First-principles data

- HfTaSi<sub>2</sub> in P4/mmm: optB88-vdW density of states within about 0.4 eV of the Fermi level 0.496 states/eV per atom
- SnO in Pnma, 2D sheet, 3 layers: optB88-vdW ionization potential 5.1 eV [measured: SnO (P4/nmm): ionisation energy = 4.65 eV (film, p-type, measured in air, photoelectron spectroscopy in air)]
- InAl<sub>2</sub> in P-3m1, (10-10) slab, 10.6 Å film: PBEsol work function 3.9 eV
- InGa<sub>5</sub>N<sub>6</sub> in Cm, neutral N vacancy (V<sub>N</sub>) (site 2 of 6), 36-atom cell, from the pure elements: PET-OMat-S (machine-learned potential) formation energy 2.8 eV
- ordered W<sub>0.5</sub>Mo<sub>0.5</sub> in Cmme, neutral W vacancy (V<sub>W</sub>), under -1.6% of biaxial strain in the (001) plane ({110} on the underlying cubic axes), 36-atom cell, W-rich: MACE-MPA-0 (machine-learned potential) formation energy 2.9 eV
- LiNbO3-type ZnGeO<sub>3</sub> in R3c: PBEsol formation energy -1.6 eV/atom
- AgTaS3 in Pnma, (001) surface, 6.1 Å film: HSE06@PBE ionization potential 6.3 eV
- NbSbF in R3m, (11-20) slab, 6.1 Å film: PBEsol density of states within about 0.2 eV of the Fermi level 0.378 states/eV per atom
- CoFe in P-6m2, (11-20) slab, 7.4 Å film: PBE (remark: doubtful) work function 4.5 eV
- Ta<sub>2</sub>NbC<sub>3</sub> in Immm: PET-OMat-S (machine-learned potential) bulk modulus 307 GPa
- Al<sub>2</sub>CoCu in P4/mmm, (110) slab, 8.0 Å film: PBE theoretical band gap 0.0 eV
- In2PAs in R3m, (11-20) surface, 4.2 Å film: PBE+D3(BJ) electron affinity 3.4 eV
- scheelite-type PbWO<sub>4</sub> in I4<sub>1</sub>/a, (001) slab, 6.0 Å film: PBE (remark: doubtful: it includes the strain energy of another functional's geometry) surface energy 0.3 J/m2
- GeSiN<sub>2</sub>O in Cm, (010) slab, 8.9 Å film: HSEsol theoretical band gap 3.4 eV
- SnSi<sub>2</sub>Ge<sub>3</sub> in P3m1, (11-20) slab, 6.1 Å film, hydrogen-capped: PET-OMat-S (machine-learned potential) surface energy relative to the bulk and H2 molecules 0.137 J/m²
- ordered In<sub>0.5</sub>Ga<sub>0.5</sub>AlS<sub>3</sub> in R3: HSEsol theoretical band gap 2.7 eV